Computed values

Q: What does r2SCAN-D4/SMD//B3LYP-D4 give for ClO⁻ oxidation of the germanium–hydrogen bond of GeH$_{2}$(GeH$_{3}$)-H, a cluster representing germanium, in aqueous medium (3 further explicit waters, etchant at 1 mol/L, one-step oxidation) (remark: this method missed its lab check; the change with temperature is unreliable; B3LYP-D4 and ωB97M-V disagree, so the saddle may be misplaced; only the oxidant's O transfer was searched, and its Cl transfer may be much faster; ωB97M-V's barriers for Ge and SiGe are far above those from measured etch rates)?
A: The log10 of the reaction rate per bond in 1/s from the Eyring equation at 80 °C with 1 M etchant is -0.3.

Task: estimate the r2SCAN-D4/SMD//B3LYP-D4 result for the aqueous cleavage of the Hf-O bond of HfF$_{3}$-OSi(OH)$_{3}$ (a cluster model of a silicate of Hf) by water (3 further explicit waters, in pure water, hydrolysis) (remark: this method missed its lab check; the change with temperature is unreliable; the metal has fewer neighbors than in many solids, so may react far more easily than its film; the metal may hold too few waters; ωB97M-V's barriers on metals are below measured ones; forms with a further bridge, which can be much lower, were left out).
Answer: log10 of the pseudo-first-order Eyring rate constant per bond in s⁻¹ at 80 °C in pure water 4.3 and log10 of the pseudo-first-order Eyring rate constant per bond in s⁻¹ at 160 °C in pure water 5.8

Task: estimate the DLPNO-CCSD(T)/CBS//B3LYP-D4 plus ωB97M-V/SMD solvation result for the aqueous oxidation of the Si-Si bond of SiH2(OH)-SiH3 (a cluster model of silicon) by ClO⁻ (3 further explicit waters, etchant at 1 mol/L, one-step oxidation) (remark: this method missed its lab check; the change with temperature is unreliable; only the oxidant's O transfer was searched, and its Cl transfer may be much faster).
Answer: log10 of the reaction rate per bond in 1/s from the Eyring equation at 80 °C with 1 M etchant 5.2